First-principles data

Experiment gives unstrained BaTiO3 (orthorhombic, Amm2) a static permittivity of 800 (213 to 268 K, approximate, below 1e8 Hz). We ran DFT-r2SCAN on orthorhombic barium titanium oxide (strained +2.25% in shear between [100] and [001]) and found that its static dielectric constant is 42.5.